First-principles data

## UPdGa (#189)
PBEsol results
N(E) within ~0.4 eV of EF: 1.872 states/eV per atom
spin polarisation in the vicinity of the Fermi level: 66.17 %
maximum local spin moment: 1.822 μ_B